Simulation summary

According to BEEF-vdW, a (100)-oriented GdPt2Si2 surface (space group P4/nmm) (film thickness 4.2 Å) (remark: doubtful: it includes the strain energy of another functional's geometry) has a surface energy σ of 1.4 J/m2. According to PET-MAD-S 1.6 (machine-learned potential), the (001) surface of MgZr2N3 (space group Pnma) (14.3 Å film) has a surface energy σ of 2.6 J/m2. According to DFT-PBEsol, a (110)-oriented AgAl2Mn surface (space group P4/mmm) (film thickness 3.9 Å) (remark: doubtful) has an average DOS within approximately ±0.2 eV of the Fermi level of 0.578 states/eV per atom. According to TM, a (010)-oriented Ge3S2Se3Sn2 surface (space group Cm) (film thickness 5.9 Å) has a VBM depth below vacuum of 4.6 eV. According to DFT-PBEsol, the point defect Se_N (site 1 of 2) in magnesium nitride (Mg3N2) (space group Ia-3) (1 out of 16) (remark: doubtful) has a ΔE_sub of 1.6 eV. According to hybrid DFT (HSE06), a (100)-oriented AgMgRbTe2 surface (space group I-4m2) (film thickness 9.0 Å) has an electron affinity (EA) of 2.5 eV. According to hybrid DFT (HSE06), a neutral Sn vacancy (site 3 of 3) in Pb4Sn3Se2Te5 (space group Cm) (42-atom cell) has a calculated maximum gap around the Fermi energy of 0.469 eV and a calculated energy separation between the highest filled and lowest empty states of 0.000 eV. According to DFT (LDA), a neutral Ca vacancy (14-fold site) in Ca3PdAg2 (space group P4/mmm) (24-atom cell) (remark: doubtful) has an average DOS within approximately ±0.4 eV of the Fermi level of 0.499 states/eV per atom.